{"compound": "amorphous In-Ga-Zn-O (In:Ga:Zn = 4:2:3)", "system": "Zn atom (bonded to 4 O at 1.93 to 2.11 Å), no defects, quench #4", "method": "r²SCAN with semicore states", "remark": "such values missed their lab check; a learned potential made the glass", "quadrupole coupling C_Q of ⁶⁷Zn [MHz]": 16.0}
{"compound": "amorphous In-Ga-Zn-O (In:Ga:Zn = 1:1:2)", "system": "Zn atom (bonded to 4 O at 1.94 to 2.19 Å), no defects, quench #2", "method": "HSE06 on r²SCAN geometries", "remark": "such values missed their lab check; a learned potential made the glass", "quadrupole coupling C_Q of ⁶⁷Zn [MHz]": 26.0}
{"compound": "amorphous In-Zn oxide (In:Zn = 1:1)", "system": "Zn atom (bonded to 4 O at 1.93 to 2.05 Å), defect-free, quenched sample 1", "method": "LAK on r²SCAN geometries", "remark": "such values missed their lab check; a learned potential made the glass", "quadrupole coupling C_Q of ⁶⁷Zn [MHz]": 22.9}
{"compound": "amorphous In-Ga-Zn oxide (In:Ga:Zn = 2:1:1)", "system": "Zn atom (bonded to 4 O; 3.41 Å from the defect) at an O vacancy holding two H (charge 0; as two H on metals; the missing O was bonded to 1 In, 1 Ga and 1 Zn; nearest metals Zn at 1.5 Å, Ga at 2.0 Å, In at 2.2 Å, Ga at 2.8 Å and Zn at 3.7 Å)", "method": "DFT (r2SCAN)", "remark": "such values missed their lab check; a learned potential made the glass", "quadrupole coupling C_Q of ⁶⁷Zn [MHz]": -24.3, "field-gradient asymmetry η": 0.81}
{"compound": "amorphous In-Ga-Zn-O (In:Ga:Zn = 1:3:2)", "system": "Zn atom (bonded to 4 O; 2.83 Å from the defect) at an O vacancy (charge +2; the missing O was bonded to 1 In, 1 Ga and 2 Zn; nearest metals In at 2.4 Å, Zn at 2.5 Å, Zn at 2.8 Å, Ga at 3.0 Å and Ga at 3.3 Å)", "method": "DFT (r2SCAN)", "remark": "such values missed their lab check; a learned potential made the glass", "quadrupole coupling C_Q of ⁶⁷Zn [MHz]": 25.4, "field-gradient asymmetry η": 0.34}
{"compound": "amorphous InGaZnO4 of low density (5.53 g/cm³)", "system": "Zn atom (bonded to 4 O; 3.42 Å from the defect) at an O vacancy holding one H (charge -1; as H on metal; the missing O was bonded to 1 Ga and 2 Zn; nearest metals Ga at 1.6 Å, Zn at 2.4 Å, Zn at 2.8 Å, Zn at 3.3 Å and Ga at 3.3 Å)", "method": "LAK on r²SCAN geometries", "remark": "such values missed their lab check; a learned potential made the glass; metals trap two of the electrons, and in HSE06 such forms are almost never as stable as charge +1", "quadrupole coupling C_Q of ⁶⁷Zn [MHz]": 29.5}
{"compound": "a-In-Zn-O (cation ratio In:Zn = 1:5)", "system": "Zn atom (bonded to 4 O; 3.92 Å from the defect) at an O vacancy holding two H (charge +2; as one H on metal and a hydroxyl; the missing O was bonded to 3 In; nearest metals In at 2.1 Å, In at 2.2 Å, In at 2.9 Å, Zn at 3.5 Å and In at 3.6 Å)", "method": "HSE06 on r²SCAN geometries", "remark": "such values missed their lab check; a learned potential made the glass", "quadrupole coupling C_Q of ⁶⁷Zn [MHz]": 25.5}
{"compound": "amorphous In-Ga-Zn-O (In:Ga:Zn = 1:3:6)", "system": "Zn atom (bonded to 3 O; to 4 O without the defect; 2.33 Å from the defect) at an O vacancy holding one H (charge +1; as H on metal; the missing O was bonded to 1 Ga and 3 Zn; nearest metals Zn at 1.8 Å, Zn at 1.9 Å, Zn at 2.3 Å, Ga at 2.8 Å and Zn at 3.3 Å)", "method": "HSE06 on r²SCAN geometries", "remark": "such values missed their lab check; a learned potential made the glass", "quadrupole coupling C_Q of ⁶⁷Zn [MHz]": 47.8}
{"compound": "a-Ga-Zn-O (cation ratio Ga:Zn = 1:5)", "system": "Zn atom (bonded to 4 O; 3.09 Å from the defect) at interstitial H (charge -1; as a hydroxyl; nearest metals Ga at 2.4 Å, Zn at 2.5 Å, Zn at 2.5 Å, Zn at 2.6 Å and Zn at 3.0 Å)", "method": "LAK on r²SCAN geometries", "remark": "such values missed their lab check; a learned potential made the glass; it may ionize in a larger cell; metals trap two of the electrons, and in HSE06 such forms are almost never as stable as charge +1; includes a lasting rearrangement of the glass; the sign means little, as η is near 1", "quadrupole coupling C_Q of ⁶⁷Zn [MHz]": -20.9}
{"compound": "amorphous In-Zn oxide (In:Zn = 1:3)", "system": "Zn atom (neighbours O at 1.94, 1.98 and 2.01 Å; H at 1.64 Å; nearest metal Zn at 2.90 Å; 1.64 Å from the defect) at an O vacancy holding one H (charge +1; as H on metal; the missing O was bonded to 2 In and 1 Zn; nearest metals Zn at 1.8 Å, In at 2.1 Å, Zn at 2.7 Å, In at 2.7 Å and Zn at 2.9 Å)", "method": "LAK on r²SCAN geometries", "remark": "such values missed their lab check; a learned potential made the glass; includes a lasting rearrangement of the glass; the sign means little, as η is near 1", "quadrupole coupling C_Q of ⁶⁷Zn [MHz]": 13.6, "field-gradient asymmetry η": 0.92}
{"compound": "amorphous In-Ga-Zn oxide (In:Ga:Zn = 2:2:1)", "system": "Zn atom (bonded to 5 O; 2.60 Å from the defect) at interstitial H (charge +1; as a hydroxyl; nearest metals Ga at 2.3 Å, Zn at 2.6 Å, Ga at 2.9 Å, In at 3.1 Å and Ga at 3.2 Å)", "method": "LAK on r²SCAN geometries", "remark": "such values missed their lab check; a learned potential made the glass; includes a lasting rearrangement of the glass", "quadrupole coupling C_Q of ⁶⁷Zn [MHz]": 8.9}
{"compound": "amorphous In-Ga-Zn-O (In:Ga:Zn = 5:1:6)", "system": "Zn atom (bonded to 4 O at 1.92 to 2.06 Å), no defects, quench #3", "method": "HSE06 on r²SCAN geometries", "remark": "such values missed their lab check; a learned potential made the glass", "quadrupole coupling C_Q of ⁶⁷Zn [MHz]": 24.3}
{"compound": "amorphous In-Zn oxide (In:Zn = 2:1)", "system": "Zn atom (bonded to 5 O at 2.01 to 2.20 Å), defect-free, quenched sample 2", "method": "DFT (r2SCAN)", "remark": "such values missed their lab check; a learned potential made the glass", "quadrupole coupling C_Q of ⁶⁷Zn [MHz]": -7.2, "field-gradient asymmetry η": 0.58}
{"compound": "amorphous In-Ga-Zn oxide (In:Ga:Zn = 2:1:3)", "system": "Zn atom (bonded to 4 O; 3.64 Å from the defect) at interstitial H (charge -1; as H on metal; nearest metals Zn at 1.7 Å, In at 2.0 Å, Zn at 3.0 Å, In at 3.0 Å and Zn at 3.5 Å)", "method": "DFT (r2SCAN)", "remark": "such values missed their lab check; a learned potential made the glass; usually not the lowest form at this charge", "quadrupole coupling C_Q of ⁶⁷Zn [MHz]": -27.4, "field-gradient asymmetry η": 0.65}
{"compound": "amorphous In-Ga-Zn oxide (In:Ga:Zn = 1:1:4)", "system": "Zn atom (bonded to 4 O at 1.94 to 2.12 Å), defect-free, quenched sample 3", "method": "LAK on r²SCAN geometries", "remark": "such values missed their lab check; a learned potential made the glass", "quadrupole coupling C_Q of ⁶⁷Zn [MHz]": -18.4}
{"compound": "amorphous In-Ga-Zn-O (In:Ga:Zn = 3:1:2)", "system": "Zn atom (bonded to 4 O at 1.91 to 2.02 Å), no defects, quench #5", "method": "HSE06 on r²SCAN geometries", "remark": "such values missed their lab check; a learned potential made the glass", "quadrupole coupling C_Q of ⁶⁷Zn [MHz]": 29.4}
{"compound": "amorphous In-Ga-Zn oxide (In:Ga:Zn = 1:2:1)", "system": "Zn atom (bonded to 4 O; 3.34 Å from the defect) at interstitial H (charge -1; as a hydroxyl; nearest metals Ga at 2.3 Å, In at 2.5 Å, Ga at 2.6 Å, In at 2.8 Å and Ga at 2.9 Å)", "method": "LAK on r²SCAN geometries", "remark": "such values missed their lab check; a learned potential made the glass; it may ionize in a larger cell; metals trap two of the electrons, and in HSE06 such forms are almost never as stable as charge +1; includes a lasting rearrangement of the glass", "quadrupole coupling C_Q of ⁶⁷Zn [MHz]": 20.3}